Computed values

According to PBEsol + defect scattering theory, a substitutional zinc dopant (Zn_Mo) in Mo (Im-3m, #229) has a dilute-limit defect resistivity per at.% of 5.11 μΩ cm per at.%.